[mBJ] YScSbAsO8 (space group I-4m2) (remark: doubtful): harmonic mean of the directional hole effective masses = 4.308 m_e
[r²SCAN+D3(BJ)-ATM] MgCdSnSe2S (space group Cm): harmonic mean of the directional hole effective masses = 0.475 m_e, alloy formation enthalpy from the P3m1 parent compounds MgCdSnS₃ and MgCdSnSe₃ = 5.425 meV atom⁻¹
[mBEEF] ordered Ge₀.₂Si₀.₈C (space group I-4m2): harmonic mean of the directional hole effective masses = 0.469 m_e
[r²SCAN+D3(BJ)] Bi₃SbTe₄S₂ (space group Pm): harmonic mean of the directional hole effective masses = 0.192 m_e, maximum zone-centre phonon frequency ω_max of the modelled cell = 206.9 cm⁻¹, alloy formation enthalpy from the R-3m parent compounds Bi₂Te₂S and Sb₂Te₂S = 1.591 meV atom⁻¹
[MS0] CuInSiTe4 (space group I-4): harmonic mean of the directional hole effective masses = 0.262 m_e
[DFT-PBEsol] NaAgCd₄Ga₂Se₈ (space group Pm): harmonic mean of the directional hole effective masses = 0.234 m_e, isotropic shear modulus μ (Hill approximation) = 14.12 GPa, Hill Young's modulus E_H = 38.61 GPa, maximum zone-centre phonon frequency ω_max of the modelled cell = 256.5 cm⁻¹, alloy formation enthalpy from the Pmn21 parent compounds AgCd₂GaSe₄ and NaCd₂GaSe₄ = 2.765 meV atom⁻¹, Poisson's ratio (Hill) = 0.368
[DFT (r2SCAN)] Cs₃Ta₂BiO₉ (space group P-3m1) (remark: doubtful): harmonic mean of the directional hole effective masses = 1.433 m_e
[DFT-PBEsol] SrInAlSe₄ (space group P4/nbm): harmonic mean of the directional hole effective masses = 0.792 m_e, isotropic shear modulus μ (Hill approximation) = 17.49 GPa, Hill Young's modulus E_H = 44.27 GPa, elastic stiffness c11 = 50.54 GPa, elastic stiffness c12 = 18.61 GPa, elastic stiffness c13 = 16.23 GPa
[DFT (LDA)] ordered ZnSe₀.₅Te₀.₅ (space group P3m1): harmonic mean of the directional hole effective masses = 0.230 m_e
[hybrid DFT (HSE06)] ordered Cd₀.₂₅Zn₀.₂₅Hg₀.₅Se₀.₇₅Te₀.₂₅ (space group Cm): harmonic mean of the directional hole effective masses = 0.140 m_e, alloy formation enthalpy from the Cm parent compounds CdZn₃Se₃Te and CdHg₃Se₃Te = 7.106 meV atom⁻¹
[r²SCAN+rVV10] ordered CrSe₀.₂₅S₁.₇₅ (space group Cm): harmonic mean of the directional hole effective masses = 1.724 m_e, isotropic shear modulus μ (Hill approximation) = 28.43 GPa, Hill Young's modulus E_H = 72.04 GPa, maximum zone-centre phonon frequency ω_max of the modelled cell = 514.6 cm⁻¹, alloy formation enthalpy from the P63/mmc parent compounds CrS₂ and CrSe₂ = 1.970 meV atom⁻¹, Poisson's ratio (Hill) = 0.267
[DFT (r2SCAN)] SrAg₂GeS₄ (space group I222): harmonic mean of the directional hole effective masses = 0.437 m_e, isotropic shear modulus μ (Hill approximation) = 18.32 GPa, Hill Young's modulus E_H = 48.73 GPa, Poisson's ratio (Hill) = 0.330, aggregate compressional wave velocity V_P = 3.953 km/s